Computed values

PET-OMat-S (machine-learned potential) run on MnRu2Ga [R-3m], +0.75% biaxial strain in the (10-10) plane finished: energy relative to the unstrained cell = 1.874 meV/atom, mean in-plane stress, positive in tension = 2.951 GPa
MS-B86bl run on Cd3CaO4 [Cmmm], +1% biaxial strain in the (001) plane, other dimensions held finished: energy relative to the unstrained cell = 2.071 meV/atom, mean in-plane stress, positive in tension = 2.600 GPa